Ni(CH3NC(CH3)NCH2) adsorbed on Ni/Si-terminated NiSi(010) (axes b < a < c) was studied in rev-vdW-DF2, where its shortest bond from adsorbate Ni to surface Si equals 2.18 Å, its shortest bond from adsorbate Ni to surface Ni equals 2.39 Å, its shortest bond from adsorbate C to surface Si equals 1.95 Å, its shortest bond from adsorbate N to surface Si equals 1.82 Å, its longest C-N bond length within the adsorbate equals 1.46 Å and its C-C bond length within the adsorbate equals 1.50 Å.